The reaction Ru(tmm)(CO)3 → Ru(tmm)(CO)2* + CO* (Ru(tmm)(CO)3 = tricarbonyl(trimethylenemethane)ruthenium) at a full inhibitor layer of phenylphosphonic acid (bound by PhPO3H2 → PC6H6O3* + ½ H2; 1.9 per nm²), less one molecule per cell, on bare Ru(0001) (1.57 nm² cell) was studied in rev-vdW-DF2//r²SCAN+rVV10 (remark: not checked against measurements), where its reaction energy (from the separated reactants to the adsorbed products) equals -3.41 eV.
Within optB88-vdW//r²SCAN+rVV10, the reaction [C2H3O2]* + Mo(CO)6 → [C2H3O2]Mo(CO)5* + CO at a full inhibitor layer of acetic acid (bound by AcOH → C2H3O2* + ½ H2; 5.6 per nm²), less one molecule per cell, on bare TiN(100) (1.78 nm² cell) (remark: not checked against measurements; other bonds change too) is found to have a reaction energy (from the separated reactants to the adsorbed products) of 0.07 eV.
The reaction [C4H9S]* + Y(MeCp)3 → MeCp* + [C4H9S]Y(MeCp)2 (Y(MeCp)3 = tris(methylcyclopentadienyl)yttrium) at a full inhibitor layer of butanethiol (bound by BuSH + OH* → C4H9S* + H2O; 3.3 per nm²) on amorphous HfO2 with 6.7 OH per nm² (1.19 nm² cell) was studied in optB88-vdW//r²SCAN+rVV10 (remark: not checked against measurements; one patch of a glass that a learned potential made), where its reaction energy (from the separated reactants to the separated products) equals 1.17 eV.
The reaction MoCl5 → MoCl5* (in which the surface's Si-Si bond parts) on Si(110), with one H on each top Si atom (1.25 nm² cell) was studied in optB88-vdW//r²SCAN+rVV10 (remark: not checked against measurements), where its reaction energy (from the separated reactants to the adsorbed products) equals 0.07 eV.
The reaction Ru(tmm)(CO)3 → Ru(tmm)(CO)2* + CO* (Ru(tmm)(CO)3 = tricarbonyl(trimethylenemethane)ruthenium) at a full inhibitor layer of butanoic acid (bound by nPrCOOH → C4H7O2* + ½ H2; 6.1 per nm²) on bare Cu(111) slab (1.48 nm² cell) was studied in r²SCAN+rVV10 (remark: not checked against measurements; a product has no bond to the surface, and might desorb; a surface atom is drawn up, over an unknown barrier; the inhibitors move aside, over an unknown barrier), where its reaction energy (from the separated reactants to the adsorbed products) equals 2.52 eV.
The reaction [C3H4F3S]* + HfCl4 → Cl* + [C3H4F3S]HfCl3 at a full inhibitor layer of CF3C2H4SH (bound by CF3C2H4SH → C3H4SF3* + ½ H2; 6.1 per nm²), less one molecule per cell, on bare W(110) slab (1.48 nm² cell) was studied in optB88-vdW//r²SCAN+rVV10 (remark: not checked against measurements; the reference layer relaxed to a lower form), where its reaction energy (from the separated reactants to the adsorbed products) equals 0.45 eV and its reaction energy (from the separated reactants to the separated products) equals 1.27 eV.
The reaction O-[C6H11]* + Ru(EtCp)2 → O-Ru(EtCp)* + [C6H11]EtCp* (Ru(EtCp)2 = bis(ethylcyclopentadienyl)ruthenium) at a full inhibitor layer of 3-hexyne (bound by hexyne + H* → C6H11*; 2.8 per nm²), less one molecule per cell, on wurtzite CoO(0001) with 5.7 bridging OH per nm² (a model of cobalt's native oxide) (1.40 nm² cell) was studied in r²SCAN+rVV10 (remark: not checked against measurements), where its reaction energy (from the separated reactants to the adsorbed products) equals 1.11 eV.
The reaction O-H* + CCTBA → O-Co2(CO)6(C6H10·H)* (CCTBA = dicobalt hexacarbonyl tert-butylacetylene) at a full inhibitor layer of (dimethylamino)trimethylsilane (bound by SiMe3(NMe2) + H* → SiC3H9* + C2H7N; 2.8 per nm²), less one molecule per cell, on amorphous SiO2 with 4.1 OH per nm² (1.45 nm² cell) was studied in HSE06-D3(BJ)//r²SCAN+rVV10 (remark: not checked against measurements; one patch of a glass that a learned potential made; the slab has a lower form), where its reaction energy (from the separated reactants to the adsorbed products) equals 1.04 eV.
The reaction CoCp(CO)2 → Co(CO)2* + C5H5* (CoCp(CO)2 = dicarbonyl(cyclopentadienyl)cobalt) at a full inhibitor layer of aniline (bound by aniline → C6H6N* + ½ H2; 2.0 per nm²), less one molecule per cell, on bare Co(0001) slab (1.47 nm² cell) was studied in r²SCAN+rVV10 (remark: not checked against measurements; other bonds change too), where its reaction energy (from the separated reactants to the adsorbed products) equals -1.64 eV.
Within r²SCAN+rVV10, the reaction O-H* + MoO2Cl2 → O-MoO2Cl* + HCl at a full inhibitor layer of ethanol (bound by EtOH + OH* → C2H5O* + H2O; 3.4 per nm²), less one molecule per cell, on amorphous MoO3 surface bearing 4.1 OH groups per square nanometer, a model of the native oxide on Mo metal (1.46 nm² cell) (remark: not checked against measurements; a structure isn't fully relaxed; one patch of a glass that a learned potential made) is found to have a reaction energy (from the separated reactants to the separated products) of -0.04 eV.
The reaction Ru(C5H5)* + H2 → RuH* + CpH on amorphous Al2O3, 7.2 OH per nm², after the RuCp2 reaction O-H* + RuCp2 → O-Ru(C5H5)* + CpH (1.11 nm² cell) was studied in HSE06-D3(BJ)//r²SCAN+rVV10 (remark: not checked against measurements; one patch of a glass that a learned potential made; the slab has a lower form), where its reaction energy (from the separated reactants to the adsorbed products) equals 0.29 eV and its reaction energy (from the separated reactants to the separated products, with the surface annealed) equals 2.98 eV.
Within HSE06-D3(BJ)//r²SCAN+rVV10, the reaction [C4H10O3Si]H* + MoCl5 → [C4H10O3Si]MoCl4* + HCl at a full inhibitor layer of butyltrihydroxysilane (bound by Si(nBu)(OH)3 + NH2* → SiC4H11O3* + NH3; 3.4 per nm²) on amorphous Si3N4 with 4.3 NH2 and 4.3 NH per nm² (1.16 nm² cell) (remark: not checked against measurements; its edge-sharing tetrahedra may be unusually reactive; one patch of a glass that a learned potential made; the slab has a lower form) is found to have a reaction energy (from the separated reactants to the adsorbed products) of -0.11 eV and a reaction energy (from the separated reactants to the separated products) of -0.06 eV.